Calculated properties

Al₆NiCo₃Ru₂ (Pmmm), neutral antisite Al on the Co sublattice (site 1 of 2), 24-atom supercell, elemental reference states
functional: r2SCAN meta-GGA
defect formation energy: 0.82 eV